Calculated properties

L21 GaZrCo2 by AM05 => net magnetization 0.2 Bohr magnetons per atom
Pb2CoMnGd2 (P-4m2) by DFT (PBEsol) => net magnetization 3.1 Bohr magnetons per atom
delta-vanadium mononitride, constrained to the TiN lattice by DFT (PBEsol) => net magnetization 0.0 Bohr magnetons per atom
Al7Ga6Co13 (R-3) by DFT (PBE) => net magnetization 0.3 Bohr magnetons per atom
Li2TaOsO6 (R3) by DFT (PBE) => net magnetization 0.3 Bohr magnetons per atom
Co3TlN (Pm-3m) by DFT (PBE) => net magnetization 0.6 Bohr magnetons per atom
TaTiO4 (Cmmm) by DFT (PBEsol) => net magnetization 0.1 Bohr magnetons per atom
CrAgSSe (R3m) by SCAN => net magnetization 0.8 Bohr magnetons per atom
NbFePb2O6 (P4/mmm) by DFT (LDA) => net magnetization 0.3 Bohr magnetons per atom
Ga12CoLu4 (Im-3m) by DFT (PBE) => net magnetization 0.0 Bohr magnetons per atom
VMoS4 (P-6m2) by DFT (PBEsol) => net magnetization 0.1 Bohr magnetons per atom
CuMnSb (I-4m2), -4.5% uniaxial strain along [100] by DFT (PBEsol) => net magnetization 0.0 Bohr magnetons per atom
Al3Co5O9F (Pm) by DFT (r2SCAN) => net magnetization 0.2 Bohr magnetons per atom
Li4Nb3Mn3Te2O16 (Cm), +1.2% uniaxial strain along [010] by DFT (r2SCAN) (remark: not the ground state) => net magnetization 0.5 Bohr magnetons per atom
ReNbS4 (P-6m2) by DFT (LDA) => net magnetization 0.0 Bohr magnetons per atom
Zn2Ni5Fe3 (P4/mmm), under biaxial strain of +1.5% in the (001) plane, other dimensions fixed by DFT (PBE) => net magnetization 1.0 Bohr magnetons per atom